According to DFT-r2SCAN, the Ta-W-Co compound Ta3W2Co [Cmmm, No. 65] has a magnetic moment of 0.21 μB/atom.
At the SevenNet-0 (machine-learned potential) level, cobalt palladium platinum germanide (CoPdPt6Ge4) [Pm, No. 6] (remark: doubtful: it relaxed to a cell whose proportions differ from the given one's by over 8%) shows a formation energy of -0.38 eV/atom.
According to HSE03, the Mo-Co-Rh compound Mo2Co5Rh [Amm2, No. 38] (+2% isotropic strain within the (010) plane) has a magnetic moment of 0.84 μB/atom.
At the SCAN+rVV10 level, potassium strontium antimonide (KSrSb) [P63/mmc, No. 194] shows a hole mass (harmonic mean over directions) of 0.183 m_e.
According to MACE-MPA-0 (machine-learned potential), the Ho-Ga compound HoGa2 [Fd-3m, No. 227] (remark: without LO-TO splitting) has a highest zone-center phonon of 206 cm-1.
According to DFT-HSE06, niobium selenide (Nb5Se4) [I4/m, No. 87] has a volume of 18.6 Å³/atom.
At the r2SCAN+rVV10 level, MgLa2MnO6 [R-3] shows a largest spin moment on one atom of 2.585 μB and an orbital moment of the most magnetic element of -0.016 μB.
At the PBEsol+SOC level, HfWTi2Si4 [Pmm2] shows a density of states within about 0.2 eV of the Fermi level of 0.522 states/eV per atom.